DFT results

Task: estimate the non-SCC DFTB+LJ (tight binding) result for a 2D slab of BN (boron nitride) (space group P-6m2) (4-layer slab).
Answer: effective mass of electrons 0.54 m_0

Task: estimate the DFT-PBEsol result for Zn2InGa3Te8 (space group C2) (remark: doubtful).
Answer: effective mass of electrons 0.12 m_0

Task: estimate the DFT-PBE result for Lu4Ag2LiCuS8 (space group Cm) (remark: doubtful).
Answer: effective mass of electrons 0.78 m_0

Q: What does DFT-PBEsol give for Sc2AlN3 (space group C2/c) (remark: doubtful)?
A: The effective mass of electrons is 0.29 m_0.

Task: estimate the DFT-PBEsol result for MgZn3Sn2Si2O12 (space group R3).
Answer: effective mass of electrons 0.27 m_0

Task: estimate the DFT-r2SCAN result for Sr2HfSnO6 (space group I4/m).
Answer: effective mass of electrons 0.39 m_0

Task: estimate the PBE+D3(BJ) result for Bi3AsSe6 (space group Cm) (remark: doubtful: the gap is so narrow that the bands may be inverted).
Answer: effective mass of electrons 0.32 m_0

Q: What does DFT-PBEsol give for Li3P (space group P6/mmm)?
A: The effective mass of electrons is 0.38 m_0.

Q: What does DFT-r2SCAN give for WMoO6 (space group Pmn21)?
A: The effective mass of electrons is 0.77 m_0.

Q: What does PBE+D3(BJ) give for a 2D slab of beta-hafnium nitride iodide (2-layer slab)?
A: The effective mass of electrons is 0.73 m_0.

Task: estimate the DFT-PBE result for SnGeSi6O16 (space group C2).
Answer: effective mass of electrons 0.87 m_0

Q: What does DFT-PBEsol give for AgHf2N3 (space group R-3m)?
A: The effective mass of electrons is 0.44 m_0.

Q: What does DFT-PBE give for HfGeO4 (hafnium germanate) (space group P2/c)?
A: The effective mass of electrons is 0.53 m_0.

Q: What does DFT (LDA) give for Ga5P4Sb (space group I-4m2)?
A: The effective mass of electrons is 0.14 m_0.

Task: estimate the DFT (LDA) result for a 2D slab of δ-gallium selenide (3-layer slab).
Answer: effective mass of electrons 0.12 m_0

Task: estimate the optB86b-vdW result for a 2D slab of WMoS3Se (space group Pm) (3-layer slab) (remark: doubtful).
Answer: effective mass of electrons 0.52 m_0

Q: What does r2SCAN+D3(BJ) give for Hf3SSe5 (space group Cm) (remark: doubtful)?
A: The effective mass of electrons is 0.52 m_0.

Task: estimate the DFT (LDA) result for Ge4SSeTe2 (space group Pm) (remark: doubtful: the gap is so narrow that the bands may be inverted).
Answer: effective mass of electrons 0.18 m_0

Q: What does DFT-PBEsol give for Hf3GeSi2N8 (space group Pm)?
A: The effective mass of electrons is 0.40 m_0.

Q: What does r2SCAN+rVV10 give for a 2D slab of CdCl2 (cadmium chloride) (space group P-4m2) (2-layer slab)?
A: The effective mass of electrons is 0.46 m_0.

Q: What does r2SCAN+rVV10 give for SrBiSbO6 (space group P312)?
A: The effective mass of electrons is 0.46 m_0.

Q: What does DFT-PBE give for a sheet of SnPtS2Se2?
A: The effective mass of electrons is 0.50 m_0.

Q: What does DFT (LDA) give for SnSi4C5 (space group Imm2)?
A: The effective mass of electrons is 0.30 m_0.

Q: What does PW91 give for a 2D slab of BAs (boron arsenide) (space group P3m1) (3-layer slab)?
A: The effective mass of electrons is 0.28 m_0.